Calculated properties

compound & symmetry & method & remark & enthalpy of mixing ΔH$_{mix}$ from the C2/m end members LaSc$_4$InN$_6$ and LaSc$_4$AlN$_6$ [meV per atom] \\
\hline
ordered LaSc$_4$Al$_{0.5}$In$_{0.5}$N$_6$ & No. 12 & rev-vdW-DF2 & doubtful: it includes the strain energy of another functional's geometry & 2.706 \\